{"compound": "a-InGaZnO4 (low density, 4.75 g/cc)", "system": "O atom (neighbours Zn at 1.97 Å (which has 3 O), Zn at 2.11 Å (3 O), In at 2.15 Å (5 O), In at 2.16 Å (5 O); 2.72 Å from the defect) at an O vacancy holding one H (charge +1; as H on metal; the missing O was bonded to 1 In and 3 Zn; nearest metals Zn at 1.9 Å, In at 1.9 Å, Zn at 2.0 Å, Zn at 3.1 Å and Zn at 3.2 Å)", "method": "HSE06 ΔSCF on r2SCAN geometries", "remark": "not checked against measurements; a learned potential made the glass; without the cell's charged background, about 0.2 eV higher per unit of positive charge", "core-electron binding energy shift ΔCEBE of O 1s from the O mean in the defect-free film [eV]": 0.06}
{"compound": "am-SiO2 with a surface OH concentration of 4.1 per nm²", "system": "O atom (in C7H6O; bonded to C, and to Si of the surface; accepting an H bond from O) of reacted benzaldehyde (inserted into a surface Si-O bond), adsorption density 0.69 nm⁻²", "method": "HSE06 ΔSCF on r2SCAN+rVV10 geometries", "remark": "not checked against measurements; one small patch, and a learned potential made the glass; the surface is metastable, as it has a lower form; other products may be lower", "core-level O 1s binding-energy shift (relative to O bonded to C in gaseous benzaldehyde) [eV]": 1.02}